Crystal  Space group  Case  Method  Remark  Result
tetragonal RuNi4Al5(110) surface  P4/mmm  slab thickness = 8.2 Å  r2SCAN+rVV10  -  N(E) within ~0.2 eV of EF 0.545 states/eV per atom
hexagonal MoCo5(10-10) surface  P-62m  slab thickness = 11.3 Å  HSEsol  -  N(E) within ~0.2 eV of EF 0.370 states/eV per atom; spin polarization near EF 7.82 %; maximum atom-resolved spin moment 2.084 μB
tetragonal CoAl2  P4/mmm  lead replacing aluminum, 1 out of 16  HSE  -  substitution energy 2.21 eV
trigonal ZrTiSe2Te2  P3m1  neutral tellurium on the selenium site (next to 3 Zr), supercell size: 24 atoms  rev-vdW-DF2  -  N(E) within ~0.4 eV of EF 0.449 states/eV per atom
hexagonal MgRu6As4  P-6m2  -  HSE03  -  N(E) within ~0.4 eV of EF 0.414 states/eV per atom
KScSe2  -  (11-20) thin film, around 14 Å in thickness, indices relative to the ordered structure's axes  r²SCAN  -  ionization potential 4.60 eV
tetragonal VO2(100) surface  I4/m  slab thickness = 15.0 Å  SOGGA  doubtful: it includes the strain energy of another functional's geometry  γ_surf 0.52 J m-2
hexagonal Sc5Si3  P6_3/mcm  hafnium replacing scandium (8-fold site), 1 out of 30  vdW-DF-cx  doubtful: it includes the strain energy of another functional's geometry  substitution energy 0.22 eV
trigonal La2Y3LuO9  P3m1  neutral oxygen-site vacancy (site 5 of 9), supercell size: 45 atoms  r²SCAN  -  computed largest spacing between adjacent energy levels near the Fermi level 2.637 eV; computed E_LUMO − E_HOMO 1.400 eV
scheelite SrWO4  I41/a  (101) surface, 9.8 Å film  r2SCAN+SOC  doubtful: it includes the strain energy of another functional's geometry  γ_surf 0.66 J m-2
Cs2TeCl4I2  I4/mmm  -  GGA-PBEsol  -  electron band mass 0.36 mₑ
rhombohedral PdNi3GeSi3  R3  platinum replacing palladium, 1 out of 4  r²SCAN  -  length of lattice vector a 6.464 Å; length of lattice vector c 8.197 Å; ⟨d⟩ from the doped site to its 13 NNs 2.682 Å; relative change in volume per atom 0.158 %
SrRh2As2  P21/c  -  GGA-PBEsol  -  bulk modulus B0 79 GPa
trigonal Ti3Fe8Pt  P3m1  neutral iron-site vacancy (site 2 of 4), supercell size: 36 atoms  r²SCAN  doubtful: the result may have an error that comes from the set-up or the analysis  mean radial displacement of the defect's first coordination shell (positive outward) -0.112 Å
cubic CsKSiH6  F-43m  indium replacing silicon, 1 out of 8  GGA-PBEsol  -  substitution energy 3.13 eV
monoclinic Au8Al  C2/m  -  vdW-DF3-opt2  -  N(E) within ~0.2 eV of EF 0.293 states/eV per atom
WMo2S5Te  -  neutral sulfur-site vacancy (site 5 of 5) in a sheet, supercell size: 27 atoms  HSE  doubtful  ionization potential 5.44 eV
tetragonal SrAuCuGe2(100) surface  I-4m2  slab thickness = 4.3 Å  r²SCAN  -  N(E) within ~0.2 eV of EF 0.557 states/eV per atom
Pd2InAl  -  (110) thin film, t ≈ 9 Å, outermost Al atoms replaced with Zn  GGA-PBEsol  -  WF 4.68 eV
cubic SrPd4Ag  F-43m  zirconium replacing strontium, 1 out of 4  r²SCAN  -  N(E) within ~0.4 eV of EF 0.614 states/eV per atom
triclinic Y6C3Br4Cl2  P-1  -  HSE06+D3  -  computed electronic band gap 1.65 eV
ZrSe2I2  -  phosphorus replacing selenium (site 1 of 2) in a sheet, 1 out of 12  HSEsol  -  electron affinity 4.86 eV
tetragonal Nb2Cr  I4/mmm  neutral hydrogen interstitial, supercell size: 27 atoms  r²SCAN  -  N(E) within ~0.4 eV of EF 0.982 states/eV per atom
Ca3YAl8  P3m1  Na substituting for Ca (next to 12 Al and 4 Ca), 1 in 9  HSE  -  N(E) within ~0.4 eV of EF 0.419 states/eV per atom
rhombohedral TaMo6(11-20) surface  R-3  slab thickness = 5.9 Å  r2SCAN+SOC  doubtful: it includes the strain energy of another functional's geometry  γ_surf 3.35 J m-2
CsCl-type VTc(110) surface  -  slab thickness = 10.6 Å  HSE12s  -  WF 4.74 eV
Rb2PdSSe  Imm2  -  r²SCAN  -  computed largest spacing between adjacent energy levels near the Fermi level 1.204 eV; computed E_LUMO − E_HOMO 1.204 eV
monoclinic Ni2CuAl5  P2  -  DFT-LDA  -  N(E) within ~0.4 eV of EF 0.313 states/eV per atom
monoclinic Po6Bi4As2Se3  C2/m  -  r2SCAN+D3(BJ)  -  ρ 8.367 g/cm³; avg. NN distance rNN 2.878 Å; length of lattice vector a 7.402 Å; b-axis length 12.78 Å; length of lattice vector c 10.69 Å; lattice parameter β (conventional cell) 103.6 °
orthorhombic RuCo2Ni2Al5  Amm2  -  HSE  -  magnetization M 0.19 μB/atom
VMn2Zn  P4/mmm  (110) surface, 4.1 Å film  r²SCAN  doubtful  magnetization M 1.21 μB/atom
trigonal Ga8Se5S3  P3m1  -  PBEsol+D3(BJ)  -  computed largest spacing between adjacent energy levels near the Fermi level 1.112 eV; computed E_LUMO − E_HOMO 1.112 eV